Computed values

* InAuI2 [C2/m]: TPSS calculated E$_{g}$ 0.66 eV